HSE06 (relaxed in HSE06) predicts that molecular O2 at an interstitial site in a-InGaZnO4 with a reduced density of 4.75 g/cm³ (at a site beside a void where it rests at charge 0 as a triplet O2 molecule, with O bonded to no metal, and O bonded to Zn at 2.45 Å, Fermi level at the conduction band minimum, against O2 gas) (remark: a learned potential made the glass; not checked against measurements, and a related check on crystals missed; without dispersion; one site in one model; includes a lasting rearrangement of the glass) has a ΔEf (charge -1) of -0.66 eV and a ΔEf (charge -2) of -0.66 eV. rev-vdW-DF2 gives Rh(C2H4)2Cp adsorbed on Rh(111) precovered with 3.8 NH per nm² (1.57 nm² cell) (remark: this method missed its lab check on clean surfaces) a formation energy (against Rh(C2H4)2Cp(g)) of -0.90 eV and a coverage-induced change in adsorption energy from the clean surface (positive if weaker) of 0.51 eV. rev-vdW-DF2 predicts that CH3N(C)CH3 adsorbed on W(110) (remark: this method missed its lab check) has a formation energy taking CH4(g), NH3(g) and H2(g) as reference states of 1.65 eV. DD-PBE0 gives the N_O defect in a-In-Ga-Zn-O with a cation ratio of In:Ga:Zn = 10:1:1 (mean over sites, Fermi level at the conduction band minimum, against ½N2 and ½O2) (remark: a learned potential made the glass; not checked against measurements, and a related check on crystals missed; a single hole may be bound too weakly) a ΔEf (charge 0) of 4.65 eV.